Computed values

When rhombohedral Pd2BaGe [#166] is calculated with SevenNet-l3i5 (machine-learned potential), the shear modulus (Hill average) is 18.88 GPa, the Young's modulus (Hill average) is 51.88 GPa, the elastic constant C11 is 114.0 GPa, the elastic constant C12 is 66.66 GPa, the elastic constant C13 is 45.18 GPa and the elastic constant C33 is 88.67 GPa.